At the DFT-r2SCAN level, the fcc Cu(111) / 4 atomic planes of fcc Ir(111) / fcc Cu(111) junction (listed from the bottom up, matched at 13:12:13 surface cells, strained by up to 2.1%, each crystal's close-packed rows turned from the last one's by 16° then 16°, the two leads aligned) (remark: an idealized interface) shows a Bader charge transfer per unit area, bottom Cu (positive when this Cu donates electrons) of 2.1 e/nm², a net charge per unit area of the Ir from Bader analysis of -4.2 e/nm² and a Bader charge transfer per unit area, top Cu (positive when this Cu donates electrons) of 2.1 e/nm². At the DFT-r2SCAN level, the fcc Cu(111) / Al3-terminated C15 Al2Ca(111) junction (listed from the bottom up, matched at 19:4 surface cells, strained by up to 1.2%, each crystal's close-packed rows turned from the last one's by 23°) (remark: an idealized interface; a layer is distorted or partly rebuilt) shows a Bader charge transfer per unit area, bottom Cu (positive when this Cu donates electrons) of -8.7 e/nm² and a net charge per unit area of the upper Al2Ca from Bader analysis of 8.7 e/nm².